{"formula": "C8H2I3NO4Pb", "sg": "P31", "xc": "r2SCAN+rVV10", "band-gap shift per unit pressure [meV/GPa]": 5.0, "calculated volume deformation potential of the band gap a_V [eV]": -0.11, "calculated volume deformation potential of the minimum direct band gap [eV]": -0.11, "bulk modulus [GPa]": 22.8}
{"formula": "ScPSe2S2", "sg": "P-1", "xc": "r2SCAN+rVV10", "band-gap shift per unit pressure [meV/GPa]": -89.9, "calculated volume deformation potential of the band gap a_V [eV]": 1.80, "calculated volume deformation potential of the minimum direct band gap [eV]": 2.06, "bulk modulus [GPa]": 20.0}
{"formula": "CoNa4TeO6", "sg": "P2/c", "xc": "r2SCAN+U", "band-gap shift per unit pressure [meV/GPa]": 37.5, "calculated volume deformation potential of the band gap a_V [eV]": -3.00, "calculated volume deformation potential of the minimum direct band gap [eV]": -3.10, "logarithmic volume derivative of the magnetic moment": -0.01, "bulk modulus [GPa]": 80.1}
{"formula": "Li2RbF3", "sg": "I4/mmm", "xc": "DFT-r2SCAN", "band-gap shift per unit pressure [meV/GPa]": 155, "calculated volume deformation potential of the band gap a_V [eV]": -7.99, "calculated volume deformation potential of the minimum direct band gap [eV]": -7.63, "bulk modulus [GPa]": 51.4}
{"formula": "CdSb2", "sg": "Pna21", "xc": "r2SCAN+rVV10", "band-gap shift per unit pressure [meV/GPa]": 56.6, "calculated volume deformation potential of the band gap a_V [eV]": -2.27, "calculated volume deformation potential of the minimum direct band gap [eV]": -2.28, "bulk modulus [GPa]": 40.0}
{"formula": "V2O6As", "sg": "P212121", "xc": "r2SCAN+U", "band-gap shift per unit pressure [meV/GPa]": -10.9, "calculated volume deformation potential of the band gap a_V [eV]": 1.36, "calculated volume deformation potential of the minimum direct band gap [eV]": 1.06, "logarithmic volume derivative of the magnetic moment": 0.11, "bulk modulus [GPa]": 125}
{"formula": "Al2Ga3P3S3", "sg": "Pmm2", "xc": "DFT-r2SCAN", "band-gap shift per unit pressure [meV/GPa]": -13.7, "calculated volume deformation potential of the band gap a_V [eV]": 0.81, "bulk modulus [GPa]": 59.0}
{"formula": "RhP3O9", "sg": "P-1", "xc": "DFT-r2SCAN", "band-gap shift per unit pressure [meV/GPa]": 12.0, "calculated volume deformation potential of the band gap a_V [eV]": -0.28, "calculated volume deformation potential of the minimum direct band gap [eV]": 0.00, "bulk modulus [GPa]": 23.3}
{"formula": "Sn2CrBaF8", "sg": "P-1", "xc": "r2SCAN+U+rVV10", "band-gap shift per unit pressure [meV/GPa]": -94.1, "calculated volume deformation potential of the band gap a_V [eV]": 3.71, "calculated volume deformation potential of the minimum direct band gap [eV]": 3.57, "logarithmic volume derivative of the magnetic moment": -0.01, "bulk modulus [GPa]": 39.5}
{"formula": "Ca2BaP2", "sg": "P-3m1", "xc": "r2SCAN+rVV10", "band-gap shift per unit pressure [meV/GPa]": -15.9, "calculated volume deformation potential of the band gap a_V [eV]": 0.68, "calculated volume deformation potential of the minimum direct band gap [eV]": 1.02, "bulk modulus [GPa]": 43.1}
{"formula": "MnK4Br6", "sg": "R-3c", "xc": "r2SCAN+U+rVV10", "band-gap shift per unit pressure [meV/GPa]": 107, "calculated volume deformation potential of the band gap a_V [eV]": -1.99, "calculated volume deformation potential of the minimum direct band gap [eV]": 1.06, "logarithmic volume derivative of the magnetic moment": 0.01, "bulk modulus [GPa]": 18.6}
{"formula": "C7H2AgI3O2", "sg": "P21/c", "xc": "r2SCAN+rVV10", "band-gap shift per unit pressure [meV/GPa]": -48.6, "calculated volume deformation potential of the band gap a_V [eV]": 0.68, "calculated volume deformation potential of the minimum direct band gap [eV]": 1.78, "bulk modulus [GPa]": 14.0}
{"formula": "RuBi2O6", "sg": "C2/m", "xc": "DFT-r2SCAN", "band-gap shift per unit pressure [meV/GPa]": -1.6, "calculated volume deformation potential of the band gap a_V [eV]": 0.18, "calculated volume deformation potential of the minimum direct band gap [eV]": 0.07, "logarithmic volume derivative of the magnetic moment": 1.20, "bulk modulus [GPa]": 107}
{"formula": "TaYBa2S6", "sg": "Fm-3m", "xc": "r2SCAN+rVV10", "band-gap shift per unit pressure [meV/GPa]": -19.0, "calculated volume deformation potential of the band gap a_V [eV]": 1.43, "calculated volume deformation potential of the minimum direct band gap [eV]": 1.43, "bulk modulus [GPa]": 75.1}
{"formula": "marcasite-type RuSb2", "sg": "Pnnm", "xc": "DFT-r2SCAN", "band-gap shift per unit pressure [meV/GPa]": 0.3, "calculated volume deformation potential of the band gap a_V [eV]": -0.04, "calculated volume deformation potential of the minimum direct band gap [eV]": -0.57, "bulk modulus [GPa]": 124}
{"formula": "GaAgGeS4", "sg": "P1", "xc": "DFT-r2SCAN", "band-gap shift per unit pressure [meV/GPa]": 37.2, "calculated volume deformation potential of the band gap a_V [eV]": -1.25, "calculated volume deformation potential of the minimum direct band gap [eV]": -1.43, "bulk modulus [GPa]": 33.6}